| compound | space group | method | result |
|---|---|---|---|
| Cs3MnS4 | No. 217 | DFT (PBE) | volume 36.9 Å³ per atom |
| CdSeO4 | No. 63 | HSE06 hybrid DFT | calculated band gap 3.96 eV |
| K5IO6 | No. 12 | r2SCAN meta-GGA | density 3.36 g/cm³; energy above competing phases -101 meV/atom; cohesive energy 3.25 eV/atom |
| Ba4PrBiSe4 | No. 139 | DFT (PBE) | volume 36.5 Å³ per atom |
| CsMgNpS3 | No. 63 | r2SCAN meta-GGA | shear modulus 14.9 GPa; Young's modulus 37 GPa |
| ScCrO3 | R3c | r2SCAN+rVV10 | formation energy -3.17 eV per atom |
| MgIn2S4 | Fd-3m | HSE06 hybrid DFT | calculated band gap 2.75 eV |
| RbCuFeF6 | No. 1 | r2SCAN+rVV10 | spin polarisation of a current along its best direction 0.0 %; largest altermagnetic splitting 0.00 eV; mean altermagnetic splitting 0.000 eV |